| Formula | Space group | Theory | Calculated energy band gap [eV] | expt. |
|---|---|---|---|---|
| Hg(NH₂)Cl | No. 51 | G0W0 with spin-orbit coupling | 4.74 | - |
| Ca₂MoH₆ | No. 225 | r²SCAN | 0.37 | - |
| ordered CuGa₀.₅Al₀.₅S₂ | No. 82 | HSE | 2.61 | - |
| Zn7Ni8Mn(CN)32 | P-42m | HSE | 4.90 | - |
| TlBiS₂ | No. 194 | HSE06 with spin-orbit coupling | 0.42 | TlBiS2 (R-3m): band gap = 0.4 eV |
| Ca₇ZnMn₈Te₈O₄₈ | No. 149 | r2SCAN+U | 2.78 | - |
| tri-alpha-PbO2-type ZnTa₂O₆ | - | HSE | 5.47 | band gap = 4.36 eV |
| LiIrGaAl | F-43m | r²SCAN | 0.00 | - |